{"formula": "Cr segregant at the Ta-terminated Cu(111)/WC-type TaN(0001) coincidence interface", "case": "one solute atom per 0.66 nm², matched at 4:3 surface cells, rotated by 30°, TaN strained by -0.6% and -0.6%", "xc": "r2SCAN", "remark": "this method missed its lab check; an idealized interface, with no sites tried inside the TaN; the host has moments that may be an artifact; the conductor would break within itself first", "Rice-Wang change in work of separation per solute atom, solute on the Cu fracture surface (negative if embrittling) [eV]": 0.03, "change in ideal work of separation per area, solute remaining on the Cu surface [J m⁻²]": 0.01}
{"formula": "Ru segregant at the N-terminated Mo(110)/TiN(111) coincidence interface", "case": "one solute atom per 0.98 nm², matched at 14:13 surface cells, rotated by 0.8°, TiN strained by 0.2% and -2.7%", "xc": "PBEsol", "remark": "the same calculation in r2SCAN missed its lab check; an idealized interface, with no sites tried inside the TiN; the fracture surfaces are metastable", "Rice-Wang change in work of separation per solute atom, solute on the Mo fracture surface (negative if embrittling) [eV]": -0.33}